DFT results

formula; system; method; remark; result
rutile cell of 8 TiO2 formula units with 1 Ti replaced with In and 1 Li inserted interstitially; lowest arrangement found, stress-free, space group P1, the ideal rutile cell's axes a ≤ b; DFT (PBEsol); not checked against measurements; "length of lattice vector a 4.652 Å; b-axis length 4.790 Å; lattice parameter c 2.961 Å; V/Z 32.97 Å³; maximum angular distortion of the unit cell from 90° 2.1 °"
gas-phase reaction HfCpCl3 + SiH3OH → Hf(OSiH3)Cl3 + CpH; "second reactant: a molecular model of a lone silanol, in its smallest model; surface modeled: silica"; ωB97X-D3(BJ); -; "entropy of reaction at 298 K and 1 bar 18.9 J/(mol K); zero-point energy correction to the reaction enthalpy -2.9 kJ mol⁻¹"
polar Pca2₁ ZrO2 containing Ni on 6.25% of cation sites together with compensating O-site vacancies on 3.12% of O sites; stress-free, one quasi-random Zr30Ni2O62 cell, single domain, axis 1 the long one and 3 along the polarization as counted from fluorite; DFT (PBEsol); not checked against measurements; "stiffness tensor element c44 66 GPa; stiffness tensor element c55 65 GPa; stiffness tensor element c66 85 GPa"
a-InGaZnO4 (cooling rate 3 K/ps); "Zn atom (bonded to 3 O; to 4 O without the defect; 1.93 Å from the defect) at an O vacancy (charge 0; the missing O was bonded to 1 Ga and 2 Zn; nearest metals Zn at 1.5 Å, Ga at 1.7 Å, Zn at 1.9 Å, Zn at 3.2 Å and Zn at 3.5 Å)"; HSE06 on r²SCAN geometries; "such values missed their lab check; a learned potential made the glass"; ⁶⁷Zn quadrupolar coupling constant C_Q -40.4 MHz
clean W(110) surface; C atom (bonded to 3 C) of intact adsorbed Ru(EtCp)2, coverage 0.88 per nm²; r²SCAN on r²SCAN+rVV10 geometries; partly dissociated, with a bond stretched by over 18%; "Bader charge on C in the ground state -0.08 e; Bader atomic charge q(C) in the core-hole final state, hole charge counted -1.20 e; change in adsorbate Bader electron population from the ground state to the core-hole state (overestimates electron transfer) 0.93"
calcium- and hafnium-codoped wurtzite AlN, with 25% and 25% of cation sites occupied, respectively; stress-free, one quasi-random Al24Ca12Hf12N48 cell; DFT (r2SCAN); the same calculation in r2SCAN+rVV10 missed its lab check; k_t² 22.7 %
Al(iPr)3 adsorbed on α-cristobalite SiO2(101) with 4.9 single silanols per nm²; coverage 0.61 per nm², intact; r²SCAN+rVV10; this method missed its lab check; E_ads (negative for stable adsorption) -1.45 eV
β-Si3N4(0001) surface with 6.0 NH2 and 6.0 NH groups per nm²; "F atom (bonded to Hf; one of 2 alike) of intact adsorbed HfF4, coverage 0.67 per nm²"; PBEsol ΔSCF on r²SCAN+rVV10 geometries; not checked against measurements; ΔBE(F 1s) vs. F bonded to Hf in HfF4(g) -3.01 eV
clean AlN(10-10) slab; "C atom (bonded to 3 H and N; one of 2 alike) of intact adsorbed SiMe3(NMe2), coverage 1.08 per nm²"; r²SCAN+rVV10; at best metastable, as a reacted form is lower; "d(C–H) 1.09 Å; d(C–N) 1.49 Å; height h above the top non-H atom of the adsorbate-free slab 2.5 Å"
amorphous Al2O3 surface with OH at an areal density of 7.2 nm⁻²; Al atom (bonded to 3 Cl, and to O of the surface) of intact adsorbed AlCl3, coverage 0.90 per nm²; HSE06 ΔSCF on r²SCAN+rVV10 geometries; "its lab check passed, but had no case like this; one small patch, and a learned potential made the glass; the surface is metastable, as it has a lower form; its calibration, in a metal, may not carry over; a bond of the surface opens"; Al 2p3/2 XPS binding energy referred to the vacuum level of the surface before adsorption and calibrated to a single measured peak 79.99 eV
F on O's site in amorphous In-Ga-Zn oxide (In:Ga:Zn = 5:1:3); at an O site originally bonded to Zn at 2.06 Å, In at 2.09 Å, In at 2.12 Å, In at 2.46 Å; DFT (r2SCAN); "a learned potential made the glass; not checked against measurements; one site in one model"; energy of the oxygen vacancy filling reaction with half a molecule of F2 (defect charge 0 unfilled and +1 filled, Fermi level at the conduction band minimum, negative if favoured) -4.90 eV
Ca/Ta co-substituted GaN in the layered hexagonal phase, kept flat, with cation-site fractions of 16.7% and 8.33%, respectively; stress-free, one quasi-random Ga36Ca8Ta4N48 cell; r²SCAN+rVV10; -; "Q_Bader(Ga), mean 1.66 e; Q_Bader(Ca), mean 1.43 e; Q_Bader(Ta), mean 2.52 e; Q_Bader(N), mean -1.69 e"
CaTiO3 in its perovskite form; (001) film at -3% biaxial strain, space group Pm, pseudocubic axes a ≤ b; DFT (LDA); "the same calculation in r2SCAN+rVV10 missed its lab check; the cell is polar, so this may be a frozen ferroelectric's response; r2SCAN+rVV10 missed a lab check of how strain shifts anatase's soft mode"; "wavenumber of the soft transverse optical phonon polarised along a 225 1/cm; frequency of the b-polarised soft phonon 168 1/cm; frequency of the soft mode polarized along c 136 1/cm; fraction of the a-axis ionic permittivity due to the soft mode 0.53; relative weight of the soft mode in the phonon part of the permittivity (E ∥ b) 0.12; soft-mode fraction of the ionic dielectric constant along c 0.35"
sinoite (disilicon dinitride oxide); N vacancy defect (VN), charge +2, spin 1/2, about C1 symmetry, nucleus: Si with 1 O at 1.59 Å and 2 N at 1.68 to 1.69 Å, 3.09 Å from the atom with the most spin; PBEsol on HSE06 geometries; "this charge is never the stable one; the isotropic part lacks core polarization"; "isotropic ²⁹Si hyperfine parameter A_iso -148 MHz; ²⁹Si anisotropic hyperfine parameter b (with A∥ = a + 2b) -18.3 MHz"
gas-phase dissociation GaEtCl → GaCl + C2H5; -; r²SCAN-D4//ωB97X-D3(BJ); not checked against measurements; D_0 0.69 eV
molybdenum at the Σ5 (210)[001] symmetric tilt grain boundary in fcc rhodium; one solute atom per 0.81 nm²; DFT (r2SCAN); "only its sign was checked against measurements; the host has moments that may be an artifact"; "free-surface minus interface segregation energy per solute atom (Rice-Wang, negative = embrittling), with the most stable site on either fracture surface -0.15 eV; change in work of separation per unit area (solute at its most stable site on either fracture surface) -0.03 J/m²"